First-principles data

- triclinic BaAg₂GeTe₃Se [P1]: r2SCAN+rVV10 modulus of elasticity in shear 11.5 GPa, Young's modulus of elasticity 30.6 GPa, Poisson ratio 0.32, D_calc 6.01 g/cm³, incompressibility K 25.3 GPa, universal elastic anisotropy (AU) 1.8
- Sr2RhPdGa4 [Amm2]: r2SCAN modulus of elasticity in shear 27.7 GPa, Young's modulus of elasticity 71.9 GPa, Poisson ratio 0.30, D_calc 6.40 g/cm³, incompressibility K 56.2 GPa, universal elastic anisotropy (AU) 0.84